At the r2SCAN level, NaCl-type HLi (uniaxial strain ε = -1.5% along [110]) shows a lowest optical phonon at the zone centre (negative if imaginary) of 580.3 cm⁻¹. At the PBEsol level, hexagonal ordered In0.25Ga0.75N (space group P63mc) (sheared by +3.38% between the [1-100] and [0001] axes) shows a lowest optical phonon at the zone centre (negative if imaginary) of 100.9 cm⁻¹. According to PET-OMat-S (machine-learned potential), tetragonal Ti-Nb-Ru compound TiNbRu2 (space group P4/mmm) (uniaxial strain ε = -1.5% along [110]) has a lowest optical phonon at the zone centre (negative if imaginary) of 130.9 cm⁻¹. According to PET-MAD-S 1.6 (machine-learned potential), Cu2O (space group Pn-3m) has a lowest optical phonon at the zone centre (negative if imaginary) of 65.19 cm⁻¹. At the GFN1-xTB (tight binding) level, trigonal ordered Ge0.75Sn0.25 (space group P-3m1) (+1.6% (0001) biaxial strain, out-of-plane dimension fixed) shows a lowest optical phonon at the zone centre (negative if imaginary) of 32.68 cm⁻¹. According to PBE, trigonal lithium calcium magnesium oxide (Li2Ca2Mg2O5) (space group P-3m1) has a lowest optical phonon at the zone centre (negative if imaginary) of 123.4 cm⁻¹ and a mean electronic relative permittivity of 3.466. At the PET-OMAD-S (machine-learned potential) level, hexagonal ClH2La (space group P6/mmm) shows a lowest optical phonon at the zone centre (negative if imaginary) of -48.57 cm⁻¹. At the MACE-MPA-0 (machine-learned potential) level, orthorhombic cadmium indium aluminum oxide (CdInAlO4) (space group Imma) shows a lowest optical phonon at the zone centre (negative if imaginary) of 98.68 cm⁻¹. According to rev-vdW-DF2, hexagonal close-packed Os has a lowest optical phonon at the zone centre (negative if imaginary) of 164.9 cm⁻¹. At the MACE-MPA-0 (machine-learned potential) level, cubic BO3Y (space group Pm-3m) shows a lowest optical phonon at the zone centre (negative if imaginary) of -654.1 cm⁻¹. At the EAM (force field) level, cubic Pt-Fe compound Pt3Fe (space group Pm-3m) (in the Ni3Fe lattice) shows a lowest optical phonon at the zone centre (negative if imaginary) of 132.0 cm⁻¹. At the PET-MAD-S 1.6 (machine-learned potential) level, orthorhombic B2Mo3P2W3 (space group Amm2) shows a lowest optical phonon at the zone centre (negative if imaginary) of 96.08 cm⁻¹.